DFT results

Calculations on Ca5Sc2O8 (space group C2/m) with r2SCAN yield a shear elastic modulus of 78 GPa and an E-modulus of 191 GPa.

With r2SCAN, we obtain for LiTa2N3 (space group Pmmn) a shear elastic modulus of 168 GPa and an E-modulus of 409 GPa.

Calculations on trigonal Al14As3P11 (space group P3, No. 143) with r²SCAN+rVV10 yield a shear elastic modulus of 48 GPa and an E-modulus of 122 GPa.

Calculations on KW5ReAsTe7 (space group P1) with r2SCAN yield a shear elastic modulus of 19 GPa and an E-modulus of 50 GPa.

With r2SCAN, we obtain for monoclinic Ni2Cr3O12 (space group P2_1/c, No. 14) a shear elastic modulus of 39 GPa and an E-modulus of 93 GPa.

Calculations on triclinic VO[BO2(OH)2] (space group P-1, No. 2) with r²SCAN+U+rVV10 yield a shear elastic modulus of 32 GPa and an E-modulus of 76 GPa.

Calculations on rhombohedral CaPaBi2 (space group R-3m, No. 166) with r2SCAN yield a shear elastic modulus of 28 GPa and an E-modulus of 70 GPa.

Calculations on cubic Ca2PbO4 (space group Fd-3m, No. 227) with r2SCAN yield a shear elastic modulus of 43 GPa and an E-modulus of 113 GPa.

Calculations on monoclinic AgPS3 (space group C2/m, No. 12) with r²SCAN+rVV10 yield a shear elastic modulus of 11 GPa and an E-modulus of 28 GPa.

Calculations on tetragonal FeNb2O3 (space group P4/mmm, No. 123) with PBEsol yield a shear elastic modulus of 127 GPa and an E-modulus of 322 GPa.

Calculations on LiBaN (space group P42/mmc) with r2SCAN yield a shear elastic modulus of 18 GPa and an E-modulus of 48 GPa.

With r²SCAN+rVV10, we obtain for cubic LiAc3GeTe3 (space group I4_132, No. 214) a shear elastic modulus of 25 GPa and an E-modulus of 62 GPa.